DFT results

gas-phase dissociative ionization e⁻ + Se(SiMe3)Cl → SeCl⁺ + SiMe3 + 2 e⁻ by CCSD(T)//ωB97X-D3(BJ) (remark: not checked against measurements) -> thermochemical threshold energy at 0 K 12.72 eV
gas-phase dissociative electron attachment e⁻ + WCpH2 → WH2⁻ + Cp by r2SCAN-D4//ωB97X-D3(BJ) (remark: not checked against measurements; a ground state's spin is unsure) -> thermochemical threshold energy at 0 K 3.30 eV
the gas-phase ion-pair formation e⁻ + GeHEt2 → GeHEt⁻ + C2H5⁺ + e⁻ by PBE0-D3(BJ)//ωB97X-D3(BJ) (remark: not checked against measurements) -> thermochemical threshold energy at 0 K 9.28 eV
gas-phase dissociative electron attachment e⁻ + SiH2(nBu) → SiH(nBu)⁻ + H by B2GP-PLYP-D3(BJ)//ωB97X-D3(BJ) (remark: not checked against measurements) -> thermochemical threshold energy at 0 K 2.14 eV
the gas-phase dissociative ionization e⁻ + YOCl → YCl⁺ + O + 2 e⁻ by CCSD(T)//ωB97X-D3(BJ) (remark: not checked against measurements) -> thermochemical threshold energy at 0 K 13.15 eV
Pt⁻ formation from gaseous Pt(PF3) by electron attachment with loss of neutral PF3 by ωB97M-V//ωB97X-D3(BJ) (remark: not checked against measurements; includes a large, rough spin-orbit shift) -> thermochemical threshold energy at 0 K 0.88 eV
fragmentation of gaseous InCl2(OSiH3) into InCl2 and SiH3O⁻ upon electron capture by PBE0-D3(BJ)//ωB97X-D3(BJ) (remark: not checked against measurements) -> thermochemical threshold energy at 0 K 0.40 eV
electron-impact dissociative attachment of WFCl4 gas forming WFCl3 and Cl⁻ by r2SCAN-D4//ωB97X-D3(BJ) (remark: not checked against measurements) -> thermochemical threshold energy at 0 K -0.30 eV